First-principles data

| Compound | Symmetry | System | Theory | Remark | Result |
|---|---|---|---|---|---|
| Rh interstitial in a-TiSi2O6 | - | charge -1, Fermi level at mid-gap, mean over cells' lowest sites | r²SCAN | not checked against measurements; a learned potential made the glass | solution energy (against bulk Rh) 3.93 eV; solution energy (against a free Rh atom) -1.47 eV |
| W2C (ditungsten carbide) | P-31m | Mg replacing W | RPBE on r2SCAN geometries | not checked against measurements | solution energy (against bulk Mg and bulk W) 0.20 eV |
| Ge interstitial in a-W4N | - | relaxed from the largest voids, mean over sites | PBEsol on r2SCAN geometries | not checked against measurements; a learned potential made the glass | solution energy (against bulk Ge) 0.32 eV |
| Al (aluminum) | Fm-3m | substitutional Mo impurity | r²SCAN | not checked against measurements | solution energy (against bulk Mo) -0.89 eV |
| Mo3Si (trimolybdenum silicide) | Pm-3n | Br at a vacancy trap on the Si sublattice, Br next to 12 Mo, including the vacancy's formation, Br taken from HBr with release of H2, removed Si referred to the pure element | RPBE on rescaled r2SCAN geometries | not checked against measurements | solution energy (without zero-point energy) 6.06 eV; solution energy (with zero-point energy from r2SCAN) 6.06 eV |
| an extra Ni atom in organosilicate glass (SiCOH) with CH2 as a quarter of its bridges | - | charge 0, mean over cells' lowest sites | r2SCAN+rVV10 on r2SCAN geometries | not checked against measurements; the glass is a bond-switching model | solution energy (against bulk Ni) 2.81 eV; solution energy (against a free Ni atom) -2.04 eV |
| WSi2 (tungsten disilicide) | I4/mmm | Ga replacing Si, rich limits set by the pure elements or spontaneous vacancies, ignoring other compounds | optB86b-vdW on r2SCAN geometries | not checked against measurements; may not be converged with the cell's size | solution energy (W-rich, Ga from bulk Ga) -0.05 eV; solution energy (Si-rich, Ga from bulk Ga) 0.41 eV |
| ScAl | Pm-3m | Si replacing Al, rich limits set by the pure elements or spontaneous vacancies, ignoring other compounds | PBEsol on r2SCAN geometries | not checked against measurements | solution energy (Sc-rich, Si from bulk Si) -1.06 eV; solution energy (Al-rich, Si from bulk Si) -0.13 eV |
| an extra Co atom in silicon-rich hydrogenated amorphous silicon nitride (SiN:H) with 13% H | - | charge +2, Fermi level at mid-gap, mean over cells' lowest sites | HSE06 on r2SCAN geometries | not checked against measurements; the glass is a bond-switching model; charge or spin leaves the guest in some cells; the glass settled further in some cells; this method may prefer other sites | solution energy (against a free Co atom) -0.59 eV |
| Ga interstitial in a-Zr41Si11N48 | - | relaxed from the largest voids, mean over sites | r²SCAN | not checked against measurements; a learned potential made the glass; the glass settled further at some sites | solution energy (against bulk Ga) 0.63 eV |
| glassy GeS2 | - | one CO2 molecule, at one cell's lowest site, centred 2.73 Å from the nearest atom of the undisturbed glass, closest contact O to S 2.97 Å | rev-vdW-DF2 on r2SCAN+rVV10 geometries | not checked against measurements; a learned potential made the glass | solution energy (from the free gas, negative if bound) -0.20 eV |
| NbAl3 (niobium trialuminide) | I4/mmm | Ir replacing Al, the lowest of the inequivalent sites | PBEsol on r2SCAN geometries | not checked against measurements | solution energy (against bulk Ir and bulk Al) 0.16 eV |
| WN | Pm-3m | interstitial Mg | RPBE on r2SCAN geometries | not checked against measurements | solution energy (against bulk Mg) -0.79 eV |
| Ga interstitial in a-Ru50Ti50 | - | relaxed from the largest voids, mean over sites | RPBE on r2SCAN geometries | not checked against measurements; a learned potential made the glass | solution energy (against bulk Ga) -0.43 eV; solution energy at the easiest hop's saddle (against bulk Ga) 0.70 eV |
| NbC (niobium monocarbide) | Fm-3m | In interstitial | RPBE on r2SCAN geometries | not checked against measurements; the ideal crystal is unstable in this method; it pushes an atom of C off its site | solution energy (against bulk In) 10.77 eV |
| glassy GeSe2 | - | one NH3 molecule, at one cell's lowest site, centred 2.51 Å from the nearest atom of the undisturbed glass, closest contact N to Se 2.71 Å | PBE0-D3(BJ) on r2SCAN+rVV10 geometries | not checked against measurements; a learned potential made the glass; counted from a lower form of the glass | solution energy (from the free gas, negative if bound) -0.66 eV |
| IrAl | Pm-3m | Br at a vacancy trap on the Al sublattice, Br next to 8 Ir and 6 Al, including the vacancy's formation, Br taken from HBr with release of H2, removed Al referred to the pure element | PBEsol on rescaled r2SCAN geometries | not checked against measurements; the real crystal is probably full of vacancies, unlike this ideal one | solution energy (without zero-point energy) 6.49 eV; solution energy (with zero-point energy from r2SCAN) 6.49 eV |
| ZrB2 | P6/mmm | Fe on Zr's site | r²SCAN | not checked against measurements; may not be converged with the cell's size | solution energy (against bulk Fe and bulk Zr) 3.98 eV |
| B interstitial in a-Ti42Si8N50 | - | relaxed from the largest voids, mean over sites | RPBE on r2SCAN geometries | not checked against measurements; a learned potential made the glass | solution energy (against bulk B) 0.27 eV |
| Pd2Si (palladium silicide) | P-62m | Li replacing Pd, the lowest of the inequivalent sites | r²SCAN | not checked against measurements | solution energy (against bulk Li and bulk Pd) -0.05 eV |
| Sn interstitial in a-ZrO2 | - | charge +3, Fermi level at mid-gap, mean over cells' lowest sites | DD-PBE0 on r2SCAN geometries | not checked against measurements; a learned potential made the glass | solution energy (against a free Sn atom) -2.95 eV |
| TiB2 (titanium diboride) | P6/mmm | Zn interstitial | r²SCAN | not checked against measurements; may not be converged with the cell's size; it pushes an atom of B off its site | solution energy (against bulk Zn) 8.92 eV |
| an extra Nb atom in hydrogenated amorphous silicon nitride (SiN:H) with 20% H | - | charge 0, mean over cells' lowest sites | r²SCAN | not checked against measurements; the glass is a bond-switching model | solution energy (against bulk Nb) 1.08 eV; solution energy (against a free Nb atom) -5.34 eV |
| MoP (molybdenum phosphide) | P-6m2 | Ir replacing Mo, rich limits set by the pure elements or spontaneous vacancies, ignoring other compounds | optB86b-vdW on r2SCAN geometries | not checked against measurements | solution energy (Mo-rich, Ir from bulk Ir) 1.75 eV; solution energy (P-rich, Ir from bulk Ir) 0.37 eV |
| Ni3Si (trinickel silicide) | Pm-3m | Cl at a vacancy trap on the Si sublattice, Cl next to 12 Ni, including the vacancy's formation, Cl taken from HCl with release of H2, removed Si referred to the pure element | r²SCAN | not checked against measurements | solution energy (without zero-point energy) 5.52 eV; solution energy (with zero-point energy) 5.49 eV |
| an extra Au atom in organosilicate glass (SiCOH) with CH2 as a quarter of its bridges | - | charge -1, Fermi level at mid-gap, mean over cells' lowest sites | HSE06 on r2SCAN geometries | not checked against measurements; the glass is a bond-switching model | solution energy (against a free Au atom) -0.10 eV |
| Mo interstitial in a-SrTiO3 | - | charge +5, Fermi level at mid-gap, mean over cells' lowest sites | r²SCAN | not checked against measurements; a learned potential made the glass | solution energy (against bulk Mo) -0.74 eV; solution energy (against a free Mo atom) -6.35 eV |
| Sb interstitial in a-Ta50C25N25 | - | relaxed from the largest voids, mean over sites | r²SCAN | not checked against measurements; a learned potential made the glass | solution energy (against bulk Sb) 2.23 eV |
| excess Co atom dissolved in OSG (SiCOH) with 1 methyl : 3 Si | - | charge +2, Fermi level at mid-gap, mean over cells' lowest sites | r2SCAN+rVV10 on r2SCAN geometries | not checked against measurements; the glass is a bond-switching model | solution energy (against bulk Co) 4.29 eV; solution energy (against a free Co atom) -0.60 eV |
| Ta5N6 | P63/mcm | Ni interstitial | RPBE on r2SCAN geometries | not checked against measurements | solution energy (against bulk Ni) 2.60 eV |
| glassy Sc2O3 | - | one Ne atom, at one cell's lowest site, centred 1.94 Å from the nearest atom of the undisturbed glass, closest contact Ne to O 2.42 Å | r2SCAN on r2SCAN+rVV10 geometries | not checked against measurements; a learned potential made the glass; bonds of the glass change | solution energy (from the free gas, negative if bound) 0.91 eV |
| single La interstitial in bond-switching amorphous SiO2 of ordinary density | - | charge +1, Fermi level at mid-gap, mean over cells' lowest sites | HSE06 on r2SCAN geometries | not checked against measurements; the glass is a bond-switching model | solution energy (against a free La atom) -5.46 eV |